Calculated properties

sphalerite-type CdSe by DFT (PBE) => ν (Hill average) 0.350, longitudinal sound speed in the polycrystalline material 3.488 km s⁻¹, transverse wave speed cT in a polycrystalline solid 1.677 km s⁻¹, Debye temperature ΘD from the average sound velocity 181.0 K [experiment: CdSe (P63mc): Poisson's ratio 0.37, longitudinal speed of sound 3.63 km/s, transverse speed of sound 1.54 km/s (300 K), Debye temperature 181 K]